First-principles data

* lanthanum manganese antimonide (La2MnSb4) (P-4m2), neutral La(i), vs. pure elements, 28 atoms/cell: vdW-DF (remark: doubtful: it includes the strain energy of another functional's geometry) formation energy E_f 1.35 eV
* beryllium zinc oxide (BeZnO2) (P3m1), (11-20) surface plane, 7.4 Å thick film: DFT (LDA) EA 3.51 eV
* Ge3Si3P4As2, Sn substituting for As (next to 2 Ge and 1 Si) in a sheet, 1 in 6: PET-OMat-S (machine-learned potential) ΔE_sub 1.07 eV
* In2PBr(100) (Pmn21), 8.3 Å thick film: RPBE EA 4.23 eV
* barium palladium fluoride (BaPdF4) (I4/mcm), neutral Va(Ba), 24-atom simulation cell: DFT-PBE net spin magnetic moment per cell 2 μB, maximum site-projected spin moment 0.301 μB
* indium aluminum nitride (InAl5N6) (Cm), neutral Va(N) (site 6 of 6), vs. pure elements, 36 atoms/cell: DFT-r2SCAN formation energy E_f 5.05 eV
* In8SbP3As4 (R3m): PET-OMAD-S (machine-learned potential) bulk modulus B_0 55 GPa
* Ag3AsO4 (silver arsenate) (P-43n), Si(As), site fraction 1/4: rev-vdW-DF2 (remark: doubtful: it includes the strain energy of another functional's geometry) ΔE_sub -4.09 eV